First-principles data

LiAgBiNbO<sub>6</sub> [R3, rhombohedral] by PBEsol (remark: doubtful: the cell and its end members may not have kept one structure) → excess enthalpy over a mechanical mixture of R3 Li<sub>2</sub>BiNbO<sub>6</sub> and R3 Ag<sub>2</sub>BiNbO<sub>6</sub> 16.45 meV per atom